We ran HSE06-D3(BJ)//r2SCAN+rVV10 on the etch step SF6(g) → F (on 1 Zr) + F (on 2 Zr) + SF4 (on 1 Zr), where the SF4 is held only through its F, with no bond from its S to the surface (SF6 breaking its S-F bond) on bare m-ZrO2(-111) surface (1.33 nm² surface cell) (remark: not checked against measurements) and found that its adsorption energy before reaction (negative if bound) is -0.40 eV.
When the etch step (*Si)2(*SiF)SiF + MeOH(g) → (*Si)2(*SiF)Si(OCH3) + HF(g) (MeOH replacing F) on Si(100)-(2×1), with one F on each dimer atom (1.18 nm² cell) is calculated with RPBE//r2SCAN+rVV10 (remark: not checked against measurements), the reactant adsorption energy (negative if bound) is 0.07 eV, the overall reaction energy (isolated reactants to isolated products) is 0.34 eV, the energy of the adsorbed products relative to the separated reactants is 0.21 eV and the desorption energy of the gas-phase product is 0.13 eV.
We ran r2SCAN+rVV10 on the reaction SbH3(g) → SbH2* + H* (dissociative adsorption) at the two atoms of one dimer (bare Ge and bare Ge) on clean Si(001)-2×1 (2.36 nm² cell) (remark: not checked against measurements) and found that its adsorption energy before reaction (negative if bound) is -0.93 eV and its reaction energy from separated reactants to product is -2.07 eV.
When the etch step (*O)3SiF + CH2F2(g) → (*O)2SiF2 + *OCH2F (CH2F2 breaking the Si-O back bond) on α-cristobalite SiO2(101) with 4.9 Q3 silanols per nm² (1.63 nm² surface cell) is calculated with RPBE//r2SCAN+rVV10 (remark: not checked against measurements), the adsorption energy before reaction (negative if bound) is -0.02 eV and the reaction energy relative to the separated reactants is 1.15 eV.
When the ligand transfer F* + AlCl(CH3)2 → CH3* + AlFCl(CH3), which hands CH3 to a top La atom (originally bonded to 9 F) on LaF3 surface with (0001) orientation (1.33 nm² surface cell) is calculated with HSE06-D3(BJ)//r2SCAN+rVV10 (remark: not checked against measurements), the adsorption energy before reaction (negative if bound) is -2.01 eV, the overall reaction energy, separated reactants to separated products is 1.02 eV, the reaction energy before product desorption, relative to the separated reactants is 0.01 eV and the product desorption energy is 1.01 eV.
We ran RPBE//r2SCAN+rVV10 on the reaction SiHCl(g) + H* → SiH2Cl* (insertion in a surface bond) at a surface Si atom on hydrogen-covered 4H-SiC(0001) (0.98 nm² surface cell) (remark: not checked against measurements) and found that its adsorption energy before reaction (negative if bound) is 0.01 eV and its reaction energy from separated reactants to product is -1.26 eV.
We ran RPBE//r2SCAN+rVV10 on the ligand transfer F* + Al(CH3)3 → CH3* + AlF(CH3)2, which hands CH3 to a top Al atom (originally bonded to 3 O and 3 F) on fluorinated α-Al2O3(0001), θ(F) = 15.3 nm⁻² (1.37 nm² surface cell) (remark: not checked against measurements) and found that its adsorption energy before reaction (negative if bound) is 0.23 eV and its ΔE_r between separated reactants and separated products, surface in its lowest-lying structure found is 0.97 eV.
We ran RPBE//r2SCAN+rVV10 on the reaction N-Hf(C5H5)(NMe2)2* + N2H4 → N-Hf(C5H5)(NMe2)(NHNH2)* + HNMe2 (co-reactant's ligand exchange; following N-H* + HfCp(NMe2)3 → N-Hf(C5H5)(NMe2)2* + HNMe2; the grafted Hf is bonded to one NH of the surface) on β-Si3N4(0001) with 6.0 NH2 and 6.0 NH per nm² (1.50 nm² cell) (remark: not checked against measurements) and found that its adsorption energy before reaction (negative if bound) is 0.12 eV, its reaction energy ΔE, separated reactants → separated products is -0.44 eV, its energy change from the separated reactants to the separated products, at the energetically preferred site found is -0.43 eV, its reaction energy ΔE, separated reactants → adsorbed products (before desorption) is 0.82 eV and its desorption energy of the gaseous product is -1.26 eV.